Computed values

Co substitutional for W at the C11b WSi₂ (211) twin boundary, substituting for W 1.6 Å from the boundary plane, one solute atom per 0.85 nm²
functional: r²SCAN
remark: not checked against measurements
solute segregation energy, referenced to a substitutional site in bulk WSi₂ (negative values favour segregation): -0.78 eV

Mo substituting for Si at the coincidence interface of tetragonal WSi2(110) with Ti-terminated TiN(111), one solute atom per 0.71 nm², matched at 4:9 surface cells, rotated by 0.2°, TiN strained by 1.2% and 0.4%
functional: RPBE
remark: not checked against measurements; an idealized interface, with no sites tried inside the TiN
min E_seg vs. substitutional solute in bulk WSi₂ (E_seg < 0: segregation favored): -2.34 eV